Calculated properties

Calculations on (Li, Ga)-codoped w-ZnO with Li on 16.7% and Ga on 16.7% of cation sites (σ = 0, single SQS configuration, Zn32Li8Ga8O48) with r2SCAN+rVV10 yield an effective coordination number of Zn of 3.8, a mean bond length around Zn of 1.958 Å, an effective coordination number of Li of 3.8, a mean bond length around Li of 1.942 Å, an effective coordination number of Ga of 3.9 and a mean bond length around Ga of 1.858 Å.
With r2SCAN+rVV10, we obtain for cubic zinc-blende ZnO with La substituted on 4.17% of the cation sites and 2.08% of the cation sites left vacant for charge compensation (σ = 0, single SQS configuration, Zn45La2O48) an effective coordination number of Zn of 4.0, a mean bond length around Zn of 1.968 Å, an effective coordination number of La of 4.4, a mean bond length around La of 2.345 Å, an effective coordination number of O of 3.8 and a mean bond length around O of 1.971 Å.
Calculations on Li-B co-doped h-BN-like ZnO (4.17% Li, 4.17% B of cation sites), constrained to be planar (σ = 0, single SQS configuration, Zn44Li2B2O48) with r2SCAN+rVV10 yield an effective coordination number of Zn of 4.1, a mean bond length around Zn of 1.998 Å, an effective coordination number of Li of 3.5, a mean bond length around Li of 1.937 Å, an effective coordination number of B of 3.0 and a mean bond length around B of 1.418 Å.
Calculations on planar-constrained hexagonal h-ZnS with 4.17% of the cations replaced by Ca (σ = 0, single SQS configuration, Zn46Ca2S48) with r2SCAN+rVV10 yield an effective coordination number of Zn of 3.4, a mean bond length around Zn of 2.307 Å, an effective coordination number of Ca of 4.8, a mean bond length around Ca of 2.675 Å, an effective coordination number of S of 3.4 and a mean bond length around S of 2.318 Å.
With r2SCAN+rVV10, we obtain for sphalerite-type ZnO with Ca occupying 41.7% of the cation sublattice (σ = 0, single SQS configuration, Zn28Ca20O48) an effective coordination number of Zn of 4.0, a mean bond length around Zn of 1.985 Å, an effective coordination number of Ca of 4.0, a mean bond length around Ca of 2.218 Å, an effective coordination number of O of 3.7 and a mean bond length around O of 2.049 Å.
With r2SCAN+rVV10, we obtain for NaCl-type MgO with 1 Zn substituted for Mg per 16 formula units (stress-free, space group Im-3m) (remark: not checked against measurements) an effective coordination number of Zn of 6, a greatest distance of any Zn atom from its ideal site of 0.00 Å and a greatest distance of any O atom from its ideal site of 0.03 Å.
Calculations on zinc blende ZnS with Cd on 8.33% of the cation sites (stress-free, one quasi-random Zn44Cd4S48 cell) with r2SCAN+rVV10 yield an effective coordination number of Zn of 4.0, a mean bond length around Zn of 2.329 Å, an effective coordination number of Cd of 4.0, a mean bond length around Cd of 2.499 Å, an effective coordination number of S of 4.0 and a mean bond length around S of 2.338 Å.
Calculations on wurtzite ZnO with Co on 4.17% of the cation sites (stress-free, one quasi-random Zn46Co2O48 cell) with r2SCAN+rVV10 yield an effective coordination number of Zn of 4.0, a mean bond length around Zn of 1.966 Å, an effective coordination number of Co of 4.0, a mean bond length around Co of 1.970 Å, an effective coordination number of O of 4.0 and a mean bond length around O of 1.967 Å.